r²SCAN run on HgGa₄Sb₄Te (R3m, No. 160) finished: density = 6.05 g/cm³, energy above competing phases = 8 meV/atom, cohesive energy = 2.65 eV/atom
HSE06 run on Ag₂SiS₃ (P2₁/c, No. 14) finished: calculated band gap = 2.5 eV
r²SCAN run on Sr21Co14O43 (C2/m) finished: formation energy = -2.3 eV/atom
r²SCAN run on Pt5GaSi (P4/mmm) finished: formation energy = -0.6 eV/atom
HSE06 run on SnSi23 (Pm-3n) finished: calculated band gap = 0.0 eV
r²SCAN run on RuTa₃S₈(0 1 0) surface (Imm2, No. 44) finished: surface energy = 0.0 J/m2
HSE06 run on Pr₃BiO₆ (R-3, No. 148) finished: volume = 18 Å³/atom
r2SCAN+rVV10 run on Al₈Sb₇N (C2, No. 5) finished: density = 4.36 g/cm³, energy above competing phases = 139 meV/atom, cohesive energy = 3.67 eV/atom
r²SCAN run on DyPt₂Ge₂(1 0 4) surface (I4/mmm, No. 139) (remark: perhaps lowered by a distortion) finished: surface energy = 0.9 J/m2
r²SCAN run on Fe₄CoIn₂ (R-3m, No. 166) finished: formation energy = 0.1 eV/atom
r²SCAN run on HfNb₃C₄(0 2 1) surface (Cmmm, No. 65) finished: surface energy = 1.7 J/m2
r²SCAN run on Ca₆MgAg₂ (Immm, No. 71) finished: volume = 33 Å³/atom
r²SCAN run on ScNb₃C₄ (Cmmm, No. 65) finished: surface energy of the lowest termination of the easiest face = 1.52 J/m², work function of the lowest termination of the easiest face = 3.53 eV
HSE06 run on PrSnH (Cmcm) (remark: 4f levels left out) finished: calculated band gap = 0.0 eV
r2SCAN+U run on YTi₂O₅ (Pmn2₁, No. 31) finished: bulk modulus = 103 GPa
HSE06 run on Li₂Cd₂W₂O₉ (P-3c1, No. 165) finished: formation energy = -1.9 eV/atom